According to HSE06, AlBiO5Si (P2_1/c, no. 14) has a calculated bandgap energy of 5.35 eV. According to r2SCAN+rVV10, Pr2C24Br5 (C2/m) (remark: 4f levels left out) has a calculated bandgap energy of 0.00 eV.